With LDA, we obtain for rock-salt strontium monoxide (space group No. 225) (+0.5% uniaxial strain parallel to [110]) an energy relative to the unstrained structure of 0.165 meV/atom and a tension-positive uniaxial stress of 0.745 GPa.

With MACE-MPA-0 (machine-learned potential), we obtain for GaAlAsSb (space group Pmm2) an atomic volume of 26.5 Å³ per atom.

With HSE06, we obtain for SrMgLa2 (space group No. 25) an atomic volume of 38.1 Å³ per atom.

Calculations on ZrVI6 (space group No. 162) with r2SCAN+D3(BJ) (remark: not the ground state) yield a m_e* of 0.81 m_0.